DFT results

At the DFT-PBEsol level, the band of the Si-O stretch of OH bonded to Si (mixed with the bend of OH bonded to Si; motion of the slab's own bonds; 5 modes per cell) at the reacting site after the step Hf-O-H* + AlMe3 → Hf-O-AlMe2* + CH4 (earlier: HfCl4 binds at O-H and loses Cl as HCl, then H2O replaces the grafted group's Cl with OH, releasing HCl (three times)) on alpha-cristobalite SiO₂ (101) surface carrying 4.9 × 10¹⁴ single silanols/cm² (simulation cell of 1.6 nm²) (remark: the product may have lower forms) shows an average bond length for the stretching mode of 1.627 Å.